HfB2 [P6/mmm], interstitial Cl, most stable site, Cl taken from HCl with release of H2
functional: RPBE on rescaled r2SCAN geometries
remark: not checked against measurements
dissolution energy neglecting zero-point vibrations: 13.05 eV
ZPE-corrected solution energy (ZPE from r2SCAN): 13.11 eV

hydroxylated α-Al2O3(0001), with 15.3 bridging OH per nm², reaction O-H* + As(NMe2)3 → O-As(NMe2)2* + HNMe2 (first ligand exchange), 1.37 nm² cell
functional: HSE06-D3(BJ)//r2SCAN+rVV10
remark: not checked against measurements
adsorption energy prior to reaction (negative values indicate binding): -0.81 eV
net energy change from isolated reactants to isolated products: -0.60 eV
reaction energy at the best site found, after byproduct desorption and relative to the separated reactants: -0.71 eV
energy change on going from infinitely separated reactants to surface-bound products, before any desorb: 0.39 eV

wurtzite aluminum nitride, complex of sulfur replacing nitrogen and a missing nitrogen atom, charge +1, spin 1/2, about C1 symmetry, nucleus: Al with 2 N at 1.87 to 1.88 Å and 1 S at 2.27 Å, with the most spin
functional: PBEsol on HSE06 geometries
remark: the isotropic part lacks core polarization
isotropic hyperfine parameter a for ²⁷Al: 282 MHz
²⁷Al anisotropic hyperfine constant b (A∥ = a + 2b): 19.7 MHz

diamond(100)(2×1) + 2.0 Cl/nm², adsorbed on the bare symmetric-dimer surface, surface area of 1.01 nm² per cell
functional: HSE06//r2SCAN+rVV10
remark: r2SCAN+rVV10 missed its lab check on level shifts; r2SCAN+rVV10's magnetism here may be an artefact
highest occupied energy level in the top half of the slab with respect to vacuum: -6.43 eV
conduction band minimum of the slab's upper half relative to vacuum: -3.82 eV

monoclinic ZrO2 [P21/c], vanadium (V, which isn't a vacancy) on Zr's site, net spin 1 μB at charge 0 and 2 μB at charge -1
functional: HSE06
remark: such energies were too low in their lab check
vertical photoluminescence energy for electron capture at charge 0: 1.32 eV
vertical photoionization energy for electron emission from charge state -1: 3.91 eV

rutile-type TiO$_2$ incorporating 1 Zn on the Ti sublattice and 1 Zn in the interstices per 8 formula units, minimum-energy configuration among those examined, no residual stress, sp. gr. Cm
functional: LDA
remark: not checked against measurements; functionals give different forms of the rutile cell; the relaxation didn't fully converge
calculated E$_g$: 2.04 eV

(101)-oriented alpha-cristobalite SiO$_2$ with a silanol number of 4.9 OH/nm2 (all single silanols), reaction Zn-O-H* + LaCp3 → Zn-O-La(C5H5)2* + CpH (next cycle's ligand exchange; following O-H* + ZnMe2 → O-ZnMe* + CH4 and then O-ZnMe* + H2O → O-Zn(OH)* + CH4; the grafted Zn is bonded to one O and one OH of the surface), in-plane supercell area of 1.63 nm²
functional: r2SCAN+rVV10
remark: includes a rearrangement of the surface; other bonds change too
ZPE(adsorbed pre-reaction complex) − ZPE(separated reactants): 0.07 eV

AlIr [Pm$\bar{3}$m], random substitution of iridium by chlorine, Ir-site fraction 12%, overall site fraction 6.1/100
functional: r2SCAN on PBEsol geometries
remark: many defects may have changed form on relaxing; not fully relaxed
g(E$_F$), electronic density of states per atom at the Fermi level: 0.18 states/(eV atom)

monoclinic hafnium oxide [P2$_1$/c], complex of aluminum replacing hafnium and zirconium replacing hafnium, charge 0, spin 1/2, about C1 symmetry, nucleus: Hf with 7 O at 2.04 to 2.29 Å, 2.29 Å from the atom with the most spin
functional: DD-PBE0 on HSE06 geometries
remark: a lower, rearranged state exists; the isotropic part lacks core polarization
isotropic hyperfine coupling constant of ¹⁷⁷Hf: -13.8 MHz
dipolar ¹⁷⁷Hf hyperfine coupling constant T (A∥ = a$_{iso}$ + 2T): -0.70 MHz

amorphous Ga-Zn-O with Ga:Zn = 1:5, Zn atom (bonded to 4 O; 3.00 Å from the defect) at an O vacancy (charge +2; the missing O was bonded to 4 Zn; nearest metals Zn at 2.1 Å, Zn at 2.4 Å, Zn at 2.6 Å, Zn at 3.0 Å and Ga at 3.2 Å)
functional: LAK on r2SCAN geometries
remark: such values missed their lab check; a learned potential made the glass; includes a lasting rearrangement of the glass; the sign means little, as η is near 1
⁶⁷Zn quadrupole coupling C_Q (eQV_zz/h): 23.9 MHz

elementary step MoOF$_4$* → MoF$_4$* + O* on NH-covered Mo(110) with 10.7 preadsorbed NH per nm², in-plane cell area 1.12 nm²
functional: RPBE//rev-vdW-DF2
remark: the barrier may be too high, as the path starts above the reactants' lowest state; the layer rearranges into a higher form than its reference, and a lower one may exist; no saddle, and the path may rise further
barrier along the proposed path, relative to the adsorbed reactant: 0.95 eV
highest energy on the proposed pathway, relative to the vapor-phase reactant: 0.24 eV

HfZrO$_4$ (HZO) [Pc], yttrium replacing zirconium, M$_{tot}$ = 2 μ_B at q = +1, M$_{tot}$ = 1 μ_B at q = 0
functional: r2SCAN
remark: the same atoms are lower as another defect; one charge would lose its carrier to a band; the host also self-traps holes; such energies were too low in their lab check
vertical optical ionization energy, hole to the valence band, initial charge state +1: 0.66 eV